amorphous InGaZnO4 (cooled at 3 K/ps), In atom (bonded to 6 O at 2.14 to 2.35 Å), defect-free, quenched sample 4 by DFT-r2SCAN (remark: such values missed their lab check, which had only other elements; a learned potential made the glass) -> C_Q(¹¹⁵In) 155 MHz, EFG asymmetry parameter η 0.80